DFT results

PBE+D3 gives monoclinic indium gallium aluminum nitride (In2GaAl3N6) [Cm, No. 8] (+1.5% biaxial strain in the (001) plane, other dimensions held) (remark: doubtful) an orientationally averaged effective hole mass (harmonic average) of 0.545 m0. r2SCAN gives tetragonal magnesium chromium molybdenum oxide (Mg2CrMoO8) [I-4m2, No. 119] (remark: doubtful) an orientationally averaged effective hole mass (harmonic average) of 7.690 m0. PBE+D3 gives cubic potassium hexafluorosilicate (remark: doubtful) an orientationally averaged effective hole mass (harmonic average) of 6.194 m0. PBE predicts that wurtzite zinc selenide (-0.75% biaxial strain in the (0001) plane) has an orientationally averaged effective hole mass (harmonic average) of 0.268 m0, a strain energy per atom of 0.847 meV per atom and an average in-plane stress (tensile positive) of -0.716 GPa. In the lab, unstrained ZnSe (zincblende, F-43m) shows a hole mass of 0.6 m_e.